Task: estimate the r2SCAN result for YMg₂Si₂ in #12.
Answer: DOS within ~0.2 eV of E_F 0.396 states/eV per atom, Drude plasma energy ħω_p averaged over directions 4.916 eV and ρ × λ (directional average) 15.08 10⁻¹⁶ Ω m²

Q: What does HSE12s give for TaIr in P4/mmm?
A: The DOS within ~0.2 eV of E_F is 0.619 states/eV per atom, the mean Fermi velocity ⟨v_F⟩ is 7.349 10⁵ m/s, the polycrystalline shear modulus in the Voigt-Reuss-Hill approximation is 121.5 GPa, the VRH Young's modulus is 322.4 GPa, the elastic tensor component C11 is 482.4 GPa and the elastic tensor component C12 is 213.8 GPa.

Q: What does rSCAN give for full-Heusler FeCo₂Ga (uniaxial strain ∥ [111]: +0.75%)?
A: The DOS within ~0.2 eV of E_F is 0.402 states/eV per atom, the mean Fermi velocity ⟨v_F⟩ is 4.856 10⁵ m/s, the spin polarization ratio near the Fermi energy is -7.98 % and the largest on-site spin moment is 2.926 μ_B.

Q: What does PBEsol give for Ti₄C₃N in #221?
A: The DOS within ~0.2 eV of E_F is 0.222 states/eV per atom, the polycrystalline shear modulus in the Voigt-Reuss-Hill approximation is 207.7 GPa, the VRH Young's modulus is 499.0 GPa, the elastic tensor component C11 is 585.8 GPa, the elastic tensor component C12 is 124.3 GPa and the elastic tensor component C44 is 193.7 GPa.